First-principles data

tetragonal intermetallic PtAg2 (I4/mmm)
functional: r²SCAN
electrical resistivity at 300 K: 3.3 μΩ-cm

Cu3Au-type HfPt3
functional: GGA-PBEsol
electrical resistivity at 300 K: 7.1 μΩ-cm

Au (Fm-3m)
functional: GGA-PBEsol
electrical resistivity at 300 K: 2.4 μΩ-cm
lab value: resistivity 2.3 μΩ cm (298 K)

monoclinic Ti2Mo2N3 (titanium molybdenum nitride) (C2/m)
functional: GGA-PBEsol
electrical resistivity at 300 K: 81.1 μΩ-cm

orthorhombic intermetallic Ta5Pt3 (Cmmm)
functional: GGA-PBEsol
electrical resistivity at 300 K: 44.4 μΩ-cm

trigonal Hf4Al2CN (P-3m1)
functional: GGA-PBEsol
electrical resistivity at 300 K: 23.7 μΩ-cm

trigonal TaNb3W2C3 (tantalum niobium tungsten carbide) (P3m1)
functional: GGA-PBEsol
electrical resistivity at 300 K: 19.9 μΩ-cm

hexagonal intermetallic Y3CoAl3Sn2 (P-62m)
functional: r²SCAN
electrical resistivity at 300 K: 32.1 μΩ-cm

orthorhombic intermetallic ScRhPtAu (Pmmm)
functional: GGA-PBEsol
electrical resistivity at 300 K: 22.3 μΩ-cm

tetragonal SrRuRhP2 (strontium ruthenium rhodium phosphide) (I-4m2)
functional: r²SCAN
electrical resistivity at 300 K: 28.9 μΩ-cm

tetragonal intermetallic TaPt (P4/nmm)
functional: GGA-PBEsol
electrical resistivity at 300 K: 15.2 μΩ-cm

rhombohedral Zr2InC (zirconium indium carbide) (R-3m)
functional: r²SCAN
electrical resistivity at 300 K: 15.7 μΩ-cm